Q: What does DFT-HSE06 give for Sb_Te (site 7 of 7) in Zn5Cd2Te7 (P1, triclinic) (substitution level 1/14)?
A: The computed widest gap in the density of states around E_F is 1.691 eV and the computed energy gap between occupied and unoccupied states is 0.000 eV.

Q: What does N12 give for Pd_Se (site 3 of 3) in HfSe3 (P21/m, monoclinic) (substitution level 1/24) (remark: doubtful: it includes the strain energy of another functional's geometry)?
A: The substitution energy E_sub is 1.97 eV.